[HSE] CsLa2Cl7 [Cmcm, orthorhombic]: calculated smallest direct gap = 5.26 eV
[HSE] MgSe [P42/mnm]: calculated smallest direct gap = 3.64 eV; vs expt.: MgSe (zinc blende, F-43m): band gap = 4.05 eV (300 K)
[r²SCAN] Rb2MnPdF6 [Fm-3m, cubic]: calculated smallest direct gap = 1.03 eV
[HSE] Ba2TiO4 [Ama2]: calculated smallest direct gap = 5.18 eV
[HSE] Tl4SnSe3S [Cc, monoclinic]: calculated smallest direct gap = 1.82 eV
[HSE] Li3BeTeBr3 [P3m1, trigonal]: calculated smallest direct gap = 3.97 eV
[HSE] BaSr4O5 [I4/mmm, tetragonal]: calculated smallest direct gap = 3.65 eV
[r2SCAN+rVV10] CsRb2NaBr4 [Pmm2, orthorhombic]: calculated smallest direct gap = 4.67 eV